## the reaction ScBr2* → ScBr* + Br* on Sc/Si-terminated ScSi(010) (axes c < a < b)
rev-vdW-DF2 results
Sc-Br bond length in the transition state (breaking bond): 4.26 Å
magnitude of the imaginary frequency at the transition state in the rigid-slab approximation: 23 cm⁻¹
net charge on the adsorbate at the saddle point (Bader partitioning): -0.66 e
E_ZPE(TS) − E_ZPE(IS): -0.01 eV